orthorhombic tridymite (silicon(IV) oxide) (space group C222₁, #20), +1% strain applied along the [010] axis
functional: DFT-PBE
total energy per atom referenced to zero strain: 0.217 meV atom⁻¹
axial stress under uniaxial loading (tensile positive): 0.749 GPa

hexagonal gallium mononitride, -1% strain applied along the [11̄00] axis
functional: DFT-PBE
total energy per atom referenced to zero strain: 1.056 meV atom⁻¹
axial stress under uniaxial loading (tensile positive): -2.777 GPa

orthorhombic cadmium zinc telluride Cd₂ZnTe₃ (space group Cmc2₁, #36), +1% (010) biaxial strain
functional: SevenNet-0 (machine-learned potential)
total energy per atom referenced to zero strain: 1.081 meV atom⁻¹
avg. in-plane stress (+ = tension): 0.513 GPa

In4Te2SeS (space group P3m1), -4.5% biaxial strain in the (0001) plane
functional: SevenNet-l3i5+D3(BJ) (machine-learned potential)
total energy per atom referenced to zero strain: 23.73 meV atom⁻¹
avg. in-plane stress (+ = tension): -2.683 GPa

rhombohedral magnesium zinc oxide MgZnO₂ (space group R3m, #160), +0.8% (0001) biaxial strain
functional: DFT-PBE
total energy per atom referenced to zero strain: 1.066 meV atom⁻¹
avg. in-plane stress (+ = tension): 1.932 GPa

trigonal strontium calcium oxide Sr₂CaO₃ (space group P3̄m1, #164), +2.4% (0001) biaxial strain
functional: revPBE+D3
total energy per atom referenced to zero strain: 10.39 meV atom⁻¹
avg. in-plane stress (+ = tension): 4.125 GPa

Cs2SrV4O12 (space group P4/mmm), +3% uniaxial strain along [001], other dimensions held
functional: MACE-MPA-0+D3(BJ) (machine-learned potential)
total energy per atom referenced to zero strain: 3.929 meV atom⁻¹
axial stress under uniaxial loading (tensile positive): 2.115 GPa

rhombohedral CdSiN₂ (space group R3m, #160), -0.5% (0001) biaxial strain
functional: DFT-r2SCAN
total energy per atom referenced to zero strain: 0.608 meV atom⁻¹
avg. in-plane stress (+ = tension): -1.490 GPa

GeSi3 (space group Pm), -4.5% biaxial strain in the (001) plane, other dimensions held
functional: GFN1-xTB (tight binding)
total energy per atom referenced to zero strain: 65.25 meV atom⁻¹
avg. in-plane stress (+ = tension): -11.40 GPa

triclinic CdSnSiGeO₇ (space group P1, #1), -2.4% strain applied along the [010] axis
functional: DFT-r2SCAN
total energy per atom referenced to zero strain: 3.113 meV atom⁻¹
axial stress under uniaxial loading (tensile positive): -3.153 GPa

hexagonal WS₂ (tungsten(IV) sulfide) (space group P6₃/mmc, #194), (0001) plane strained biaxially by +4.5%, remaining dimensions unchanged
functional: GFN1-xTB (tight binding)
total energy per atom referenced to zero strain: 48.33 meV atom⁻¹
avg. in-plane stress (+ = tension): 9.249 GPa

rhombohedral lithium silver tantalum oxide LiAgTa₂O₆ (space group R32, #155), +3% (0001) biaxial strain
functional: DFT-PBE
total energy per atom referenced to zero strain: 13.74 meV atom⁻¹
avg. in-plane stress (+ = tension): 6.030 GPa

zinc-blende aluminium arsenide, (001) plane strained biaxially by +1.5%, remaining dimensions unchanged
functional: PET-OMat-S+D3(BJ) (machine-learned potential)
total energy per atom referenced to zero strain: 5.060 meV atom⁻¹
avg. in-plane stress (+ = tension): 2.309 GPa

orthorhombic Ni-Fe compound NiFe (space group Fmmm, #69), -1% strain applied along the [100] axis
functional: SevenNet-0 (machine-learned potential)
total energy per atom referenced to zero strain: 0.443 meV atom⁻¹
axial stress under uniaxial loading (tensile positive): -1.318 GPa

Bi2Te3 (space group R-3m), +0.8% biaxial strain in the (0001) plane
functional: r2SCAN+D3(BJ)-ATM+SOC
total energy per atom referenced to zero strain: 0.837 meV atom⁻¹
avg. in-plane stress (+ = tension): 0.476 GPa

orthorhombic CuBiSCl₂ (space group Cmcm, #63), -2% strain applied along the [100] axis
functional: DFT (LDA)
total energy per atom referenced to zero strain: 1.204 meV atom⁻¹
axial stress under uniaxial loading (tensile positive): -0.941 GPa

YNi2Al3 (space group P6/mmm), -4.5% biaxial strain in the (11-20) plane
functional: DFT-PBEsol
total energy per atom referenced to zero strain: 53.63 meV atom⁻¹
avg. in-plane stress (+ = tension): -12.81 GPa

HfSnSe₂Te₂, freestanding sheet, biaxial in-plane strain ε = +2.4%
functional: DFT-PBE
total energy per atom referenced to zero strain: 9.535 meV atom⁻¹
avg. in-plane σ2D (tension > 0): 1.372 N/m

TiSi7C8 (space group P3m1), -3% biaxial strain in the (0001) plane
functional: PET-OMat-S (machine-learned potential)
total energy per atom referenced to zero strain: 33.72 meV atom⁻¹
avg. in-plane stress (+ = tension): -17.61 GPa

monoclinic Fe-Co-Ni compound Fe₇Co₄Ni₃ (space group Pm, #6), +0.75% shear, axes [001] and [010]
functional: EAM (force field)
total energy per atom referenced to zero strain: 0.194 meV atom⁻¹
shear stress: 0.718 GPa

tetragonal barium zirconium tantalum oxide Ba₂ZrTaO₆ (space group P4/mmm, #123), +2% strain applied along the [100] axis
functional: MACE-MPA-0 (machine-learned potential)
total energy per atom referenced to zero strain: 4.142 meV atom⁻¹
axial stress under uniaxial loading (tensile positive): 4.379 GPa

trigonal WMoSSe₃ (space group P3m1, #156), -1.6% strain applied along the [112̄0] axis
functional: GFN1-xTB (tight binding)
total energy per atom referenced to zero strain: 2.407 meV atom⁻¹
axial stress under uniaxial loading (tensile positive): -2.624 GPa

rhombohedral lanthanum scandium aluminum oxide La₂ScAlO₆ (space group R3̄, #148), +0.5% strain applied along the [11̄00] axis
functional: DFT-PBE
total energy per atom referenced to zero strain: 0.249 meV atom⁻¹
axial stress under uniaxial loading (tensile positive): 1.242 GPa

monoclinic Zr₃CN₂ (space group C2/m, #12), +1% strain applied along the [100] axis
functional: SevenNet-l3i5 (machine-learned potential)
total energy per atom referenced to zero strain: 1.184 meV atom⁻¹
axial stress under uniaxial loading (tensile positive): 2.992 GPa